First-principles data

With r2SCAN+rVV10, we obtain for ML NbOI₂ (NbOI₂ structure) (at +4% strain along the halogen-bridged axis with the other axis held, uniform polarization reversal at fixed lattice, s is the path length over all atoms) (remark: not checked against measurements) a polar displacement of the metal sublattice along the M–O chain axis at s = 0.04 Å of 0.09 Å, a polar displacement of the metal sublattice along the M–O chain axis at s = 0.07 Å of 0.07 Å, a polar displacement of the metal sublattice along the M–O chain axis at s = 0.11 Å of 0.05 Å, a polar displacement of the metal sublattice along the M–O chain axis at s = 0.16 Å of 0.02 Å and a polar displacement of the metal sublattice along the M–O chain axis at s = 0.2 Å of 0.00 Å.